Relaxed structures from a DFT study of Ni on Al's site at the threading mixed (a+c) dislocation in AlN (P63mc)

They can include metastable forms and reference structures, such as a clean host or a free molecule. Learned potentials proposed many of the starting structures, and made any amorphous part.

The defect in the dipole's cell (Al335N336Ni, charge +1, net moment 2 μB), relaxed in r2SCAN:
672
Lattice="18.421 -18.8895 1.8583 18.7425 18.8895 -2.6399 0 0 9.9566" pbc="T T T"
N 21.321 8.98 -1.511
N 16.707 11.74 -1.472
N 22.894 11.655 -1.541
Al 27.526 7.22 -1.368
N 19.831 11.696 -1.425
N 15.292 14.503 -1.375
Al 25.947 9.854 -1.251
N 18.458 14.417 -1.259
N 21.549 14.376 -1.287
Al 13.503 9.938 -1.14
Al 26.115 4.599 -0.966
Al 15.118 7.2 -0.99
Al 24.452 7.213 -1.038
Al 22.88 9.874 -0.985
Al 24.461 12.522 -1.017
N 20.375 17.096 -0.993
N 17.29 17.15 -0.991
Al 18.268 7.211 -0.871
Al 21.379 7.201 -0.887
Al 16.659 9.917 -0.936
Al 19.79 9.894 -0.884
Al 15.14 12.65 -0.936
Al 16.847 4.512 -0.785
Al 23.066 4.52 -0.804
Al 18.299 12.597 -0.799
Al 21.404 12.57 -0.823
Al 34.503 0.978 -0.685
Al 31.481 1.153 -0.695
Al 27.925 2.028 -0.702
Al 19.976 4.516 -0.746
Al 18.693 1.817 -0.561
Al 21.784 1.818 -0.571
Al 24.869 1.855 -0.623
Al 16.946 15.328 -0.617
Al 20.06 15.282 -0.588
Al 29.586 -0.504 -0.499
N 31.794 4.694 -0.437
Al 23.597 -0.879 -0.349
Al 26.669 -0.798 -0.347
Al 18.893 18.007 -0.297
Al 33.343 3.726 -0.172
Al 25.465 -3.566 -0.082
Al 9.439 0.455 -0.075
N 30.398 -4.28 0.007
Al 6.545 0.779 0.046
Al 3.487 0.868 0.045
N 7.088 4.415 -0.021
Al 28.655 -3.468 0.147
Al 27.195 -6.249 0.206
Al 13.182 -3.681 0.233
N 8.836 7.1 0.307
Ni 30.625 3.23 0.379
Al 5.42 3.538 0.376
N 10.374 4.27 0.483
N 27.467 7.226 0.51
N 10.411 9.918 0.472
Al 30.363 -6.135 0.566
N 8.717 -4.667 0.632
Al 8.615 3.433 0.597
N 25.905 9.876 0.632
Al 11.77 -6.369 0.708
Al 7.192 6.207 0.698
N 11.97 7.114 0.663
N 7.176 -7.281 0.801
N 29.175 4.564 0.812
N 13.525 9.943 0.777
N 32.624 -1.594 0.893
N 26.084 4.56 0.909
N 15.134 7.189 0.923
N 24.438 7.206 0.85
N 22.858 9.885 0.907
N 24.412 12.559 0.871
Al 10.266 -9.015 0.991
Al 10.272 -3.872 0.996
N 13.687 4.408 0.973
Al 10.364 6.122 1.048
Al 29.059 6.459 0.975
N 18.28 7.205 1.033
N 21.38 7.198 1.009
N 16.669 9.921 0.971
N 19.785 9.902 1.016
N 15.156 12.668 0.973
Al 32.214 -3.429 1.089
N 16.868 4.492 1.123
N 23.069 4.506 1.091
Al 27.478 9.01 1.06
N 18.286 12.617 1.104
N 21.372 12.595 1.073
Al 8.746 -6.412 1.207
N 5.816 -4.577 1.164
N 34.488 1.027 1.222
N 31.408 1.388 1.229
N 27.936 1.922 1.177
N 19.992 4.503 1.154
Al 11.941 8.969 1.207
N 12.507 1.608 1.332
N 15.617 1.76 1.324
N 18.717 1.798 1.342
N 21.808 1.801 1.331
N 24.892 1.827 1.282
N 20.009 15.317 1.313
N 16.904 15.353 1.287
N 29.559 -0.561 1.378
Al 13.562 6.255 1.427
Al 26.001 6.349 1.376
Al 24.414 8.988 1.398
Al 13.522 11.776 1.371
N 7.788 -1.968 1.494
Al 12.169 3.436 1.548
Al 27.586 3.684 1.508
Al 15.081 9.018 1.469
Al 22.91 11.654 1.547
N 4.715 -1.837 1.595
N 11.319 -1.333 1.631
N 14.359 -0.997 1.638
N 17.45 -0.92 1.578
N 20.538 -0.91 1.552
N 23.621 -0.899 1.551
N 26.678 -0.842 1.552
Al 34.256 -0.811 1.582
Al 16.723 6.311 1.61
Al 22.94 6.307 1.579
Al 18.227 9.01 1.593
Al 21.337 8.989 1.571
Al 16.695 11.721 1.597
N 18.841 18.047 1.601
N 22.308 -14.389 1.695
N 19.181 -14.343 1.695
Al 7.378 -3.748 1.725
Al 15.332 3.58 1.728
Al 24.626 3.637 1.704
N 33.309 3.794 1.705
Al 19.849 6.31 1.655
Al 19.828 11.685 1.653
Al 15.263 14.448 1.686
N 16.107 -14.28 1.817
N 19.253 -3.617 1.762
N 22.356 -3.62 1.752
N 25.49 -3.595 1.828
Al 31.323 -0.548 1.767
N 9.413 0.485 1.788
Al 18.463 3.611 1.794
Al 21.563 3.611 1.784
Al 18.437 14.388 1.815
Al 21.536 14.355 1.795
Al 18.836 -17.982 1.917
N 20.92 -11.689 1.855
N 24.074 -11.736 1.926
N 17.816 -11.65 1.936
N 19.425 -8.995 1.945
N 22.548 -9.021 1.933
N 20.944 -6.319 1.879
N 24.072 -6.322 1.929
N 16.181 -3.635 1.865
N 6.553 0.817 1.935
N 3.503 0.895 1.943
Al 26.468 0.974 1.946
Al 29.528 1.275 1.929
N 17.845 -6.311 1.956
Al 4.386 -3.646 1.974
N 28.673 -3.479 2.047
Al 14.135 0.832 2.015
Al 17.208 0.896 2.003
Al 20.294 0.904 1.997
Al 23.383 0.916 1.977
Al 33.053 1.994 1.987
N 30.084 4.101 2.02
N 16.335 -8.983 2.108
N 25.697 -9.027 2.065
N 27.224 -6.262 2.117
N 13.156 -3.758 2.1
Al 17.274 17.109 2.084
Al 20.352 17.069 2.083
Al 17.631 -15.258 2.246
Al 20.714 -15.297 2.188
N 14.735 -11.612 2.185
N 14.781 -6.339 2.177
Al 19.027 -1.805 2.22
Al 22.112 -1.803 2.207
Al 25.2 -1.773 2.231
Al 28.29 -1.652 2.243
Al 11.174 0.522 2.176
Al 15.954 -1.825 2.287
Al 9.483 -1.484 2.33
Al 6.335 -1.018 2.271
Al 3.232 -0.926 2.32
N 5.439 3.573 2.283
Al 19.359 -12.583 2.421
Al 22.465 -12.618 2.411
N 13.265 -8.965 2.434
Al 20.823 -4.51 2.386
Al 23.943 -4.502 2.42
Al 12.902 -1.967 2.394
Al 20.98 -9.905 2.5
Al 19.407 -7.202 2.519
Al 22.51 -7.214 2.499
N 30.411 -6.135 2.488
Al 17.747 -4.508 2.454
N 8.625 3.436 2.485
Al 31.821 4.672 2.522
Al 16.292 -12.538 2.58
Al 17.894 -9.882 2.593
Al 24.104 -9.932 2.556
Al 25.652 -7.199 2.614
N 11.716 -6.339 2.586
Al 27.12 -4.421 2.577
Al 8.187 1.593 2.643
Al 5.104 1.743 2.643
Al 2.021 1.801 2.636
N 7.221 6.226 2.607
N 11.706 -11.573 2.652
Al 16.346 -7.204 2.68
Al 14.723 -4.548 2.65
Al 14.834 -9.858 2.849
Al 27.248 -9.949 2.758
N 10.144 -3.659 2.767
N 28.94 6.452 2.837
N 10.205 -8.988 2.869
Al 28.804 -7.124 2.88
N 27.416 9.003 2.946
Al 13.261 -12.492 2.964
Al 13.3 -7.199 3.002
N 32.165 -3.433 2.972
Al 7.093 4.375 3.041
N 10.421 6.125 2.971
N 8.687 -6.358 3.086
Al 11.704 -4.548 3.101
Al 30.433 -4.307 3.09
N 11.976 8.96 3.124
Al 11.795 -9.832 3.263
N 27.504 3.676 3.344
N 13.589 6.241 3.338
N 25.944 6.319 3.266
N 24.375 8.971 3.288
N 13.547 11.787 3.289
N 12.149 3.448 3.439
Al 8.807 7.087 3.367
N 15.098 9.016 3.38
N 22.892 11.658 3.438
Al 10.263 -7.236 3.456
N 34.208 -0.774 3.474
Al 28.99 4.729 3.49
N 16.719 6.298 3.516
N 22.9 6.281 3.475
N 18.225 9.009 3.496
N 21.318 8.981 3.467
Al 10.383 9.909 3.533
N 16.708 11.739 3.505
N 7.278 -3.663 3.591
N 31.276 -0.538 3.631
N 15.311 3.56 3.635
N 24.567 3.599 3.599
Al 10.427 4.298 3.571
N 19.826 6.292 3.556
Al 27.472 7.289 3.642
N 19.83 11.696 3.553
N 15.293 14.498 3.601
N 18.431 3.586 3.698
N 21.518 3.579 3.684
Al 11.952 7.123 3.723
Al 25.932 9.875 3.731
N 18.458 14.417 3.72
N 21.548 14.377 3.691
N 18.843 -17.95 3.818
Al 8.833 -4.619 3.75
N 26.465 0.962 3.849
N 29.587 1.427 3.822
Al 13.502 9.937 3.838
Al 7.221 -7.255 3.896
N 4.317 -3.601 3.866
N 14.109 0.799 3.911
N 17.175 0.863 3.903
N 20.257 0.872 3.899
N 23.349 0.881 3.878
N 33.028 2.023 3.855
Al 24.434 7.218 3.939
Al 32.624 -1.675 3.969
Al 13.663 4.451 4.034
Al 26.061 4.592 4.034
Al 15.117 7.2 3.988
Al 16.658 9.916 4.042
Al 22.873 9.878 3.994
Al 24.456 12.53 3.963
Al 15.141 12.648 4.041
N 17.288 17.148 3.988
N 20.375 17.096 3.986
N 20.725 -15.269 4.091
N 17.625 -15.225 4.143
N 18.989 -1.837 4.12
N 22.079 -1.834 4.108
N 25.178 -1.799 4.132
N 28.268 -1.665 4.131
N 11.156 0.553 4.052
Al 18.266 7.212 4.107
Al 21.372 7.203 4.092
Al 19.788 9.895 4.095
N 15.915 -1.863 4.183
N 9.426 -1.381 4.233
N 6.276 -0.964 4.174
N 3.175 -0.88 4.22
Al 16.844 4.512 4.194
Al 19.967 4.517 4.233
Al 23.04 4.524 4.182
Al 18.298 12.597 4.18
Al 21.402 12.571 4.156
N 19.357 -12.563 4.318
N 22.477 -12.594 4.314
Al 5.829 -4.596 4.261
N 17.706 -4.534 4.348
N 20.796 -4.53 4.287
N 23.933 -4.519 4.328
N 12.884 -2.021 4.273
Al 34.499 0.968 4.301
Al 31.45 1.204 4.323
Al 27.904 2.069 4.298
N 20.975 -9.896 4.4
N 19.384 -7.209 4.415
N 22.504 -7.219 4.403
Al 12.507 1.674 4.402
Al 15.599 1.79 4.398
Al 18.692 1.817 4.417
Al 21.781 1.817 4.408
Al 24.859 1.853 4.359
N 31.736 4.601 4.433
Al 16.944 15.326 4.361
Al 20.059 15.282 4.39
Al 17.366 -17.04 4.535
N 16.277 -12.51 4.468
N 17.874 -9.873 4.486
N 24.117 -9.924 4.464
N 25.665 -7.205 4.528
N 14.663 -4.583 4.534
N 27.129 -4.44 4.494
Al 29.571 -0.461 4.504
N 8.137 1.655 4.535
N 1.974 1.842 4.534
N 5.062 1.789 4.542
N 16.305 -7.214 4.57
Al 7.735 -2.04 4.593
Al 20.514 -0.893 4.629
Al 23.596 -0.882 4.63
Al 26.664 -0.803 4.637
N 27.277 -9.955 4.675
N 14.798 -9.852 4.737
Al 4.686 -1.868 4.672
Al 11.291 -1.212 4.725
Al 14.345 -0.953 4.713
Al 17.431 -0.896 4.656
Al 33.348 3.707 4.726
Al 18.891 18.006 4.68
Al 19.219 -14.374 4.775
Al 22.331 -14.417 4.768
N 13.222 -12.436 4.842
N 28.837 -7.136 4.799
Al 19.239 -3.599 4.841
Al 22.334 -3.603 4.826
Al 16.168 -14.304 4.914
Al 20.937 -11.701 4.932
N 13.241 -7.223 4.886
Al 16.181 -3.607 4.95
Al 25.464 -3.567 4.9
Al 9.439 0.454 4.903
Al 17.855 -11.662 5.019
Al 24.07 -11.749 4.994
Al 19.439 -8.992 5.026
Al 22.544 -9.019 5.007
Al 17.853 -6.296 5.039
Al 20.936 -6.307 4.957
Al 24.054 -6.309 5.002
N 11.62 -4.625 4.97
N 30.399 -4.285 4.985
Al 6.545 0.779 5.024
Al 3.487 0.867 5.023
N 7.088 4.415 4.957
N 11.737 -9.846 5.143
Al 25.677 -9.028 5.132
Al 28.66 -3.464 5.127
Al 16.37 -8.976 5.198
Al 27.196 -6.247 5.185
Al 13.183 -3.678 5.211
Al 14.813 -11.62 5.286
N 10.203 -7.264 5.335
Al 14.806 -6.314 5.272
N 28.974 4.681 5.332
N 8.836 7.101 5.286
Al 5.421 3.538 5.354
Al 13.318 -8.965 5.529
Al 30.363 -6.136 5.544
N 10.374 4.27 5.461
N 27.457 7.262 5.52
N 10.411 9.919 5.45
N 8.716 -4.657 5.612
Al 8.615 3.434 5.575
Al 30.522 3.84 5.614
N 11.97 7.115 5.641
N 25.904 9.885 5.617
Al 11.769 -6.361 5.686
Al 7.193 6.207 5.676
Al 11.79 -11.568 5.78
N 7.169 -7.266 5.778
N 24.428 7.211 5.825
N 13.525 9.942 5.755
N 32.619 -1.606 5.872
N 26.099 4.561 5.921
Al 29.04 6.42 5.915
N 15.134 7.189 5.902
N 16.669 9.92 5.949
N 22.856 9.888 5.886
N 24.411 12.562 5.851
Al 10.252 -8.996 5.964
Al 10.272 -3.862 5.977
N 13.687 4.408 5.951
Al 10.364 6.122 6.026
N 18.28 7.204 6.011
N 21.378 7.198 5.988
N 19.784 9.902 5.995
N 15.159 12.664 5.951
N 5.814 -4.572 6.143
Al 32.217 -3.433 6.066
N 16.868 4.492 6.102
N 19.992 4.502 6.134
N 23.069 4.507 6.075
Al 27.48 9.028 6.055
N 18.286 12.617 6.082
N 21.372 12.596 6.052
Al 8.741 -6.401 6.186
N 34.505 1.02 6.203
N 31.467 1.331 6.201
N 27.967 2.012 6.19
Al 11.941 8.969 6.186
N 12.507 1.608 6.311
N 15.617 1.76 6.302
N 18.717 1.798 6.32
N 21.81 1.8 6.309
N 24.893 1.828 6.255
Al 13.523 11.776 6.349
N 20.009 15.318 6.291
N 16.904 15.353 6.267
N 17.319 -17.001 6.43
N 29.539 -0.485 6.369
Al 13.562 6.255 6.406
Al 25.992 6.362 6.352
Al 15.081 9.017 6.447
Al 24.412 8.991 6.376
N 7.787 -1.964 6.473
N 20.537 -0.91 6.531
N 23.62 -0.898 6.529
N 26.676 -0.825 6.526
Al 12.17 3.436 6.526
Al 27.695 3.807 6.514
Al 21.336 8.99 6.55
Al 22.909 11.655 6.527
N 4.714 -1.835 6.573
N 11.318 -1.335 6.609
N 14.358 -0.998 6.616
N 17.449 -0.921 6.557
Al 34.252 -0.811 6.559
N 33.349 3.793 6.61
Al 16.722 6.311 6.589
Al 19.848 6.309 6.634
Al 22.938 6.309 6.562
Al 18.227 9.009 6.571
Al 16.696 11.719 6.575
Al 19.828 11.685 6.632
N 18.843 18.049 6.579
N 22.309 -14.389 6.672
N 19.183 -14.343 6.671
Al 7.376 -3.744 6.704
N 19.253 -3.617 6.741
N 22.356 -3.619 6.731
Al 31.31 -0.536 6.728
Al 15.332 3.579 6.706
Al 24.637 3.636 6.677
Al 15.267 14.441 6.664
N 16.119 -14.275 6.793
N 20.921 -11.689 6.832
N 16.181 -3.636 6.843
N 25.491 -3.587 6.808
N 9.414 0.486 6.766
Al 18.464 3.611 6.773
Al 21.565 3.61 6.764
Al 18.438 14.388 6.793
Al 21.535 14.356 6.774
Al 18.834 -17.983 6.894
N 17.819 -11.65 6.912
N 24.075 -11.736 6.904
N 19.426 -8.995 6.923
N 22.549 -9.02 6.911
N 17.845 -6.313 6.935
N 20.944 -6.319 6.858
N 24.073 -6.32 6.907
N 6.554 0.819 6.914
N 3.504 0.896 6.921
Al 26.498 1.005 6.899
Al 29.647 1.463 6.946
Al 33.06 2.003 6.943
N 25.698 -9.025 7.043
Al 4.383 -3.643 6.953
N 28.678 -3.459 7.022
Al 14.135 0.832 6.993
Al 17.208 0.895 6.981
Al 20.296 0.904 6.975
Al 23.39 0.918 6.954
N 16.335 -8.988 7.088
N 27.226 -6.255 7.095
N 13.157 -3.759 7.078
Al 17.277 17.111 7.061
Al 20.353 17.07 7.061
Al 17.635 -15.26 7.225
Al 20.715 -15.297 7.166
N 14.743 -11.63 7.172
N 14.782 -6.341 7.156
Al 19.027 -1.805 7.199
Al 22.112 -1.802 7.185
Al 25.204 -1.76 7.208
Al 28.295 -1.617 7.206
Al 6.334 -1.015 7.25
Al 11.175 0.522 7.154
Al 15.954 -1.825 7.265
Al 9.48 -1.476 7.308
Al 3.231 -0.925 7.298
N 5.441 3.574 7.261
Al 19.361 -12.584 7.398
Al 22.466 -12.618 7.389
N 13.269 -8.969 7.411
Al 17.746 -4.509 7.432
Al 20.823 -4.51 7.365
Al 23.945 -4.498 7.398
Al 12.902 -1.968 7.373
N 30.435 3.615 7.384
Al 20.981 -9.905 7.478
Al 24.105 -9.931 7.534
Al 19.408 -7.202 7.497
Al 22.511 -7.213 7.477
N 30.411 -6.133 7.467
N 8.626 3.436 7.464
Al 16.305 -12.544 7.565
N 11.728 -11.586 7.648
Al 17.896 -9.884 7.572
Al 25.653 -7.195 7.592
N 11.72 -6.341 7.565
Al 14.724 -4.55 7.629
Al 27.126 -4.41 7.553
Al 8.188 1.594 7.622
Al 5.104 1.744 7.621
Al 2.023 1.801 7.613
N 7.221 6.227 7.586
Al 27.248 -9.948 7.737
Al 16.346 -7.208 7.659
Al 31.97 4.584 7.677
Al 14.833 -9.867 7.828
N 10.21 -8.991 7.845
N 10.146 -3.662 7.75
N 29.01 6.297 7.816
Al 13.273 -12.527 7.924
Al 28.804 -7.122 7.858
N 10.421 6.125 7.949
N 27.444 8.966 7.936
Al 13.302 -7.204 7.981
N 32.174 -3.446 7.951
Al 7.093 4.376 8.019
N 8.69 -6.36 8.065
Al 11.706 -4.551 8.08
Al 30.436 -4.304 8.068
N 11.976 8.96 8.103
Al 11.798 -9.841 8.241
N 25.957 6.317 8.232
N 13.59 6.241 8.317
Al 8.808 7.087 8.346
N 24.381 8.965 8.264
N 13.547 11.789 8.267
Al 10.267 -7.239 8.432
N 12.149 3.448 8.418
N 27.689 3.757 8.448
N 15.099 9.017 8.358
N 34.212 -0.772 8.452
Al 10.427 4.298 8.549
N 16.721 6.298 8.494
N 19.831 6.292 8.535
N 22.912 6.281 8.456
N 18.226 9.009 8.475
Al 10.384 9.909 8.512
N 7.279 -3.663 8.571
N 31.289 -0.579 8.602
N 15.312 3.56 8.613
N 24.612 3.599 8.568
Al 29.339 4.583 8.551
Al 8.834 -4.62 8.727
N 18.437 3.587 8.677
N 21.534 3.581 8.663
Al 11.952 7.123 8.701
N 18.849 -17.953 8.795
N 4.317 -3.599 8.845
N 26.465 0.972 8.803
N 33.036 2.046 8.833
Al 7.22 -7.249 8.877
Al 32.641 -1.697 8.935
N 14.109 0.798 8.889
N 17.175 0.863 8.881
N 20.259 0.873 8.877
N 23.354 0.886 8.858
N 29.598 1.354 8.851
N 11.157 0.553 9.029
Al 13.664 4.451 9.012
N 20.731 -15.269 9.069
N 17.644 -15.23 9.121
N 18.989 -1.837 9.098
N 22.08 -1.831 9.087
N 25.18 -1.793 9.111
N 28.259 -1.677 9.103
Al 5.828 -4.594 9.24
N 15.915 -1.864 9.162
N 9.425 -1.379 9.21
N 6.276 -0.963 9.153
N 3.175 -0.879 9.199
N 19.361 -12.563 9.295
N 22.479 -12.594 9.292
N 17.706 -4.536 9.327
N 20.797 -4.529 9.265
N 23.933 -4.517 9.306
N 12.883 -2.023 9.252
N 20.976 -9.895 9.378
N 24.117 -9.924 9.442
N 19.384 -7.209 9.394
N 22.504 -7.218 9.382
Al 12.507 1.674 9.381
Al 15.599 1.79 9.376
Al 17.373 -17.044 9.511
N 16.291 -12.517 9.45
N 17.875 -9.875 9.465
N 16.303 -7.219 9.548
N 25.665 -7.205 9.505
N 14.662 -4.586 9.513
N 27.128 -4.442 9.47
N 8.137 1.656 9.514
N 1.976 1.843 9.512
N 5.062 1.79 9.521
Al 7.735 -2.039 9.571
Al 17.431 -0.897 9.634
Al 20.514 -0.892 9.607
Al 22.333 -14.417 9.746
N 27.277 -9.955 9.654
N 14.796 -9.868 9.712
Al 4.686 -1.867 9.651
Al 11.29 -1.212 9.704
Al 14.344 -0.954 9.692
Al 19.227 -14.374 9.754
N 13.242 -12.528 9.804
N 28.838 -7.135 9.777
Al 19.239 -3.6 9.819
Al 22.334 -3.602 9.804
Al 16.183 -14.316 9.878
Al 20.939 -11.701 9.91
N 13.242 -7.235 9.865
Al 20.936 -6.307 9.935
N 11.622 -4.633 9.949
Al 16.18 -3.609 9.928
Al 17.86 -11.663 10.001
Al 24.071 -11.749 9.972
Al 19.439 -8.992 10.004
Al 22.544 -9.019 9.985
Al 17.851 -6.298 10.017
Al 24.054 -6.308 9.979
N 11.746 -9.88 10.12
Al 25.677 -9.028 10.11
Al 16.367 -8.983 10.174
Al 14.804 -6.319 10.25
Al 14.81 -11.641 10.254
N 10.208 -7.281 10.312
Al 13.318 -8.98 10.507
Al 11.814 -11.618 10.732
N 17.324 -16.999 11.409
